Calculated properties

Formula, Symmetry, System, Method, Result
LaTa2Fe3, P4/mmm, "(110) surface, 10.7 Å film", PBEsol, work function Φ 3.54 eV
TiNbAu8, "P4/m, no. 83", -, SevenNet-l3i5 (machine-learned potential), volume per atom 17.7 Å^3/atom
V5Se2S2(001) slab, "C2/m, no. 12", 19.3 Å film, HSE06, electronic DOS in a window of about ±0.2 eV centered on the Fermi energy 0.495 states/eV per atom
MnGaAl2, "I4/mmm, no. 139", -, r2SCAN, electronic DOS in a window of about ±0.2 eV centered on the Fermi energy 0.388 states/eV per atom; average band velocity magnitude at E_F 4.844 10⁵ m/s; spin polarization ratio near the Fermi energy 0.89 %; maximum site-projected spin moment 2.832 Bohr magnetons